Compound	System	Theory	Remark	¹¹⁵In quadrupolar coupling constant C_Q [MHz]
InGaZnO$_{4}$ (amorphous, low density, 4.75 g/cm³)	In atom (bonded to 5 O; 3.89 Å from the defect) at an O vacancy holding two H (charge 0; as two H on metals; the missing O was bonded to 2 In and 1 Ga; nearest metals Ga at 1.7 Å, In at 2.0 Å, In at 2.4 Å, Ga at 3.3 Å and Zn at 3.8 Å)	HSE06 on r2SCAN geometries	such values missed their lab check, which had only other elements; a learned potential made the glass	237